Computed values

## Co diffusion along the Σ7 (321)[-111] symmetric tilt grain boundary in fcc Cu
PBEsol results
remark: the same calculation in r2SCAN missed its lab check
substitutional Co energy relative to the most stable Co site there: 0.00 eV
energy of the Co_Cu–V_Cu pair relative to the most stable Co state there: 0.38 eV
excess energy of interstitial or interstitialcy Co over the most favorable Co state there: 0.52 eV